Computed values

Q: What does PBEsol give for Ba8Zn3HgAs2P6 in P1, No. 1?
A: The volume per atom is 29.6 Å^3/atom.

Task: estimate the r2SCAN+SOC result for TiPt2Zn2(100) surface in C2/m, No. 12 (9.2 Å film).
Answer: mean density of states in a window of roughly ±0.2 eV centred on E_F 0.639 states/eV per atom

Q: What does MS0 give for a neutral N vacancy (site 5 of 5) in GaAl4N5 in Cm (50-atom cell)?
A: The net magnetic moment of the simulation cell (spin only) is 1 Bohr magnetons and the largest on-site spin moment is 0.074 Bohr magnetons.

Task: estimate the PET-MAD-S 1.6 (machine-learned potential) result for a neutral Al vacancy (site 2 of 3) in Ti3CuAl2 in P2/m (24-atom cell, from the pure elements).
Answer: formation enthalpy 2.74 eV

Task: estimate the TASK result for Zr4NiCu in I422.
Answer: mean density of states in a window of roughly ±0.4 eV centred on E_F 0.983 states/eV per atom

Q: What does r²SCAN give for Au substituting for Ti in Ti2ZnN in P63/mmc (25% Au)?
A: The cell length a is 3.046 Å, the cell length c is 13.96 Å, the average distance from the dopant site to its 3 nearest neighbors is 2.630 Å and the per-atom volume change ΔV/V_0 is 7.852 %.

Q: What does HSE06 give for LaAgAl4Ge2(10-10) surface in R-3m, No. 166 (4.9 Å film)?
A: The E_vac − E_F is 4.47 eV.

Q: What does r²SCAN give for niobium replacing platinum in L12 Fe3Pt in Pm-3m, No. 221 (1 in 8)?
A: The mean density of states in a window of roughly ±0.4 eV centred on E_F is 0.884 states/eV per atom, the electron spin polarization in an energy window around E_F is -65.46 %, the net magnetic moment of the simulation cell (spin only) is 71.85 Bohr magnetons and the largest on-site spin moment is 3.066 Bohr magnetons.

Q: What does PBEsol give for iron replacing cobalt in Co2Al3Si in Fd-3m, No. 227 (1 in 8)?
A: The substitutional energy is 0.13 eV.

Task: estimate the MACE-MPA-0 (machine-learned potential) result for SrCa3AgPd3 in Pmm2, No. 25.
Answer: incompressibility 44 GPa

Task: estimate the LDA result for Mg2NiAg(110) surface in Fm-3m, No. 225 (4.5 Å film).
Answer: calculated electronic band gap 0.00 eV

Q: What does SOGGA give for selenium replacing chlorine in Ag2ClF2 in Fddd, No. 70 (1 in 6) (remark: doubtful: it includes the strain energy of another functional's geometry)?
A: The substitutional energy is 0.84 eV.